DFT (r2SCAN) run on amorphous In-Zn oxide (In:Zn = 5:1), In atom (neighbours O at 2.02, 2.19, 2.28, 2.30 and 2.64 Å; H at 1.83 Å; nearest metal In at 3.17 Å; 1.83 Å from the defect) at interstitial H (charge -1; as H on metal; nearest metals In at 1.8 Å, In at 2.3 Å, In at 2.4 Å, In at 3.6 Å and In at 3.7 Å) (remark: not checked against measurements; a learned potential made the glass; usually not the lowest form at this charge; includes a lasting rearrangement of the glass; without the cell's charged background, about 0.2 eV higher per unit of positive charge; with the core hole its sign may differ) finished: initial-state In 1s binding-energy shift (relative to its element's mean in the defect-free film) = 0.49 eV, initial-state In 1s binding-energy shift (relative to the same atom without the defect) = 0.46 eV
DFT (r2SCAN) run on amorphous phase of In-Ga-Zn-O with 4:1:1 cation stoichiometry, In atom (bonded to 6 O; 3.62 Å from the defect) at an O vacancy (charge +2; the missing O was bonded to 3 In; nearest metals In at 2.3 Å, In at 2.4 Å, In at 2.8 Å, In at 3.6 Å and In at 3.6 Å) (remark: not checked against measurements; a learned potential made the glass; includes a lasting rearrangement of the glass; without the cell's charged background, about 0.2 eV higher per unit of positive charge; with the core hole its sign may differ) finished: initial-state In 1s binding-energy shift (relative to its element's mean in the defect-free film) = -0.25 eV, initial-state In 1s binding-energy shift (relative to the same atom without the defect) = 0.27 eV
DFT (r2SCAN) run on In-Zn-O in the amorphous phase (In:Zn at. ratio 2:1), In atom (with a share of the trapped electrons; neighbours O at 2.10, 2.10 and 2.34 Å; H at 2.39 Å; nearest metal In at 2.78 Å; 1.41 Å from the defect) at an O vacancy holding one H (charge -1; as H on metal; the missing O was bonded to 2 In and 1 Zn; nearest metals In at 1.4 Å, In at 2.0 Å, Zn at 3.1 Å, Zn at 3.2 Å and In at 3.7 Å) (remark: not checked against measurements; a learned potential made the glass; metals trap two of the electrons, and in HSE06 such forms are almost never as stable as charge +1; includes a lasting rearrangement of the glass; without the cell's charged background, about 0.2 eV higher per unit of positive charge; with the core hole its sign may differ) finished: initial-state In 1s binding-energy shift (relative to its element's mean in the defect-free film) = 0.65 eV, initial-state In 1s binding-energy shift (relative to the same atom without the defect) = 0.71 eV
DFT (r2SCAN) run on In-Ga-O in the amorphous phase (In:Ga at. ratio 2:1), In atom (bonded to 7 O; to 6 O without the defect; 2.63 Å from the defect) at interstitial H (charge -1; as a hydroxyl; nearest metals In at 2.6 Å, In at 2.6 Å, Ga at 2.8 Å, Ga at 2.9 Å and In at 2.9 Å) (remark: not checked against measurements; a learned potential made the glass; it may ionize in a larger cell; metals trap two of the electrons, and in HSE06 such forms are almost never as stable as charge +1; includes a lasting rearrangement of the glass; without the cell's charged background, about 0.2 eV higher per unit of positive charge; with the core hole its sign may differ) finished: initial-state In 1s binding-energy shift (relative to its element's mean in the defect-free film) = -0.53 eV, initial-state In 1s binding-energy shift (relative to the same atom without the defect) = -0.07 eV
DFT (r2SCAN) run on amorphous phase of In-Ga-Zn-O with 10:1:1 cation stoichiometry, In atom (bonded to 5 O; 3.74 Å from the defect) at an O vacancy (charge 0; the missing O was bonded to 4 In; nearest metals In at 1.5 Å, In at 1.9 Å, In at 2.4 Å, In at 2.6 Å and In at 3.7 Å) (remark: not checked against measurements; a learned potential made the glass; includes a lasting rearrangement of the glass; with the core hole its sign may differ) finished: initial-state In 1s binding-energy shift (relative to its element's mean in the defect-free film) = 0.08 eV, initial-state In 1s binding-energy shift (relative to the same atom without the defect) = 0.17 eV
DFT (r2SCAN) run on amorphous phase of In-Ga-Zn-O with 3:2:1 cation stoichiometry, In atom (bonded to 6 O; 3.84 Å from the defect) at an O vacancy (charge +2; the missing O was bonded to 1 In and 2 Ga; nearest metals In at 2.2 Å, Ga at 2.4 Å, Ga at 3.2 Å, In at 3.7 Å and Ga at 3.8 Å) (remark: not checked against measurements; a learned potential made the glass; without the cell's charged background, about 0.2 eV higher per unit of positive charge; with the core hole its sign may differ) finished: initial-state In 1s binding-energy shift (relative to its element's mean in the defect-free film) = 0.50 eV, initial-state In 1s binding-energy shift (relative to the same atom without the defect) = 0.32 eV